| Compound | Space group | System | Theory | Remark | Result |
|---|---|---|---|---|---|
| Zn adatom on Ru(0001) | - | - | PBEsol | the same calculation in r2SCAN+rVV10 missed its lab check on metal adatoms | energy change on adsorbing an isolated atom on the surface (negative if bound) -1.980 eV |
| amorphous mixed oxide of indium, gallium and zinc in the atomic proportions 1:2:1 | - | Zn atom (neighbours O at 2.03, 2.10, 2.11 and 2.13 Å; H at 1.61 Å; nearest metal Zn at 3.09 Å; 1.61 Å from the defect) at an O vacancy holding one H (charge -1; as H on metal; the missing O was bonded to 2 Ga and 1 Zn; nearest metals Ga at 1.4 Å, Ga at 2.1 Å, Zn at 2.6 Å, Ga at 2.9 Å and Ga at 3.1 Å) | LAK on r2SCAN geometries | such values missed their lab check; a learned potential made the glass; it may ionize in a larger cell; metals trap two of the electrons, and in HSE06 such forms are almost never as stable as charge +1 | electric quadrupole interaction constant C_Q(⁶⁷Zn) -26.1 MHz; asymmetry parameter of the nuclear quadrupole interaction 0.72 |
| monoclinic ZrO2 | P21/c | Be on Zr's site, charge 0, atom: Be with 3 O at 1.54 to 1.61 Å and 1 Zr at 2.79 Å, part of the defect | r2SCAN ΔSCF | such values missed their lab check, which had only other elements; metastable, as the same atoms form a lower defect | Be 1s BE shift referenced to the beryllium-on-zirconium defect with charge -2 0.77 eV |
| F adsorbed on clean Si(100)-p(2×2) with tilted dimers, 13.5 atoms/nm² | - | periodic surface cell, 1.18 nm² in area | r2SCAN+rVV10 | a rebuilt layer, which a real surface needn't reach; this method missed its lab check on level shifts | highest occupied state of the slab's upper half relative to the vacuum level -6.67 eV; conduction band minimum of the slab's upper half relative to vacuum -5.11 eV |
| Ti substituting for Al at the coincidence interface of RuAl(110) with Ta-terminated WC-type TaN(0001) | - | 1 solute per 1.51 nm², 6:10 surface unit cell match, twist angle 24.7°, TaN strain 1.6% and -0.5% | RPBE | not checked against measurements; an idealized interface, with no sites tried inside the TaN | segregation energy at the most stable site, relative to a substitutional site in bulk RuAl (negative = favorable segregation) 0.00 eV |
| O vacancy in the interfacial region of orthorhombic HfO2(100) on amorphous SiO2 | - | distance to interface 2 = 2.1 Å, in a-SiO2, Si coordination number 2 | r²SCAN | one site in one model; shallow levels aren't counted | stable charge state with the Fermi level at the VBM of orthorhombic HfO2 2 e; stable charge state (EF at CBM of orthorhombic HfO2) 0.00 e |
| SiH3SiH2* → SiH3* + SiH2* on Si-terminated Mo3Si(110) with 14.8 preadsorbed Si atoms/nm² | - | slab area 1.35 × 10⁻¹⁴ cm² per cell | rev-vdW-DF2 | this method missed its lab check on clean surfaces' barriers; the layer has a lower arrangement that the search missed | intrinsic activation energy of the surface step, from the adsorbed reactant 0.97 eV; ΔETS relative to the clean surface (gas-phase reference for both) 1.82 eV |
| monoclinic Ga2O3 | - | S atom occupying an O lattice site paired with a S atom occupying an O lattice site (S_{O}–S_{O}), charge +1, spin 1/2, on the O site with 3 Ga at a mean 1.91 Å and the O site with 3 Ga at a mean 1.91 Å, about Ci symmetry, nucleus: Ga with 5 O at 1.93 to 2.09 Å and 1 S at 2.36 Å, 2.36 Å from the atom with the most spin, mean of 2 alike | PBEsol on HSE06 geometries | this charge is never the stable one; the isotropic part lacks core polarization | A_iso(⁶⁹Ga) 230 MHz; axial hyperfine coupling constant b of ⁶⁹Ga (with A∥ = a + 2b) 15.1 MHz |
| tetragonal P4mm PbZr0.5Ti0.5O3(001) slab between two Rh-terminated RhAl(001) contacts held at the same potential | - | 16 cation planes thick, ending in (Zr,Ti)O2 below and PbO above, ordered alloy, CsCl-type RhAl strained to fit the film, abrupt single-domain model, polarized away from the top interface | PBEsol on r2SCAN+rVV10 geometries | not checked against measurements; the electrode is strained by up to 5.2%; a band edge is near the Fermi level in r2SCAN+rVV10, so carriers may spill into the film | through-thickness electric field in the film (positive along P, negative against it) -4.8 MV/cm |
| Ga7AlAs8 | F-43m | Cd on Ga's site, an ordered alloy, on the 24g site with 4 As neighbours at a mean 2.46 Å | HSE06 | - | nearest-neighbor Cd-As distance (charge state -1) 2.57 Å; cadmium displacement from the lattice site in the -1 charge state 0.03 Å |
| a-SiO2 (4.1 OH/nm²) | - | band of the symmetric C-H stretch of CH3 bonded to O (the lower in wavenumber of 2 such; one mode per cell) at the reacting site after the step O-H* + O-Hf(OMe)3* → (O)2Hf(OMe)2* + MeOH (earlier: Hf(OMe)4 monomer binds at O-H and loses OMe as MeOH), computational cell 1.5 nm² in area | r2SCAN+rVV10 | not checked against measurements; one small patch, and a learned potential made the glass; the product may have lower forms | IR intensity per cell with the field normal to the surface 1.5 km/mol |
| reaction Rh(C2H4)2(acac)* → Rh(CH3C(O)CHC(CH2)O)(C2H4)2* + H* on Rh(100) | - | acac: acetylacetonate | rev-vdW-DF2 | this method missed its lab check | intrinsic activation energy of the surface step, from the adsorbed reactant 0.56 eV; Ea,app (from the gas-phase reactant) -2.49 eV |
| monoclinic HfO2 | P21/c | interstitial Ag, charge 0, spin 1/2, about C1 symmetry, nucleus: O with 4 Hf at 2.06 to 2.38 Å and 1 Ag at 2.32 Å, 2.32 Å from the atom with the most spin | r2SCAN on HSE06 geometries | this charge is never the stable one | ¹⁷O quadrupole coupling constant 1.02 MHz; site spin magnetisation (Voronoi-cell integration) 0.066 electrons |
| α-Al2O3 | - | Y atom occupying an Al lattice site paired with a Cl atom occupying an O lattice site (Y_{Al}–Cl_{O}), charge 0, spin 1/2, about C1 symmetry, nucleus: O with 3 Al at 1.83 to 1.97 Å and 1 Y at 2.35 Å, 2.35 Å from the atom with the most spin | r2SCAN on HSE06 geometries | this charge is never the stable one; in a test radical the isotropic part was over 25% off the all-electron value | ¹⁷O Fermi contact term -23.8 MHz; uniaxial hyperfine constant b of the oxygen-17 nucleus (A∥ = a + 2b) -2.12 MHz |
| wurtzite AlN | P63mc | Ga on Al's site next to Hf on Al's site, charge 0, spin 1/2, about C1 symmetry, nucleus: Al with 4 N at 1.87 to 1.89 Å, 3.27 Å from the atom with the most spin | DD-PBE0 on HSE06 geometries | the isotropic part lacks core polarization | ²⁷Al isotropic hyperfine coupling constant 34.0 MHz; ²⁷Al anisotropic hyperfine constant b (A∥ = a + 2b) 1.59 MHz |
| an extra O atom in amorphous Ru80P20 | - | in one cell, at the highest saddle of the easiest endless path, with nearby atoms Ru 1.99, Ru 2.02, Ru 2.03, Ru 2.20, Ru 2.32 Å away | r²SCAN | a learned potential made the glass | ωim of O in the fixed host, lowest of three modes 195 cm^-1; rigid-host ν_vib(O) for the middle of the three modes 519 cm^-1; vibration frequency of the stiffest of the three oxygen modes in a static host 557 cm^-1 |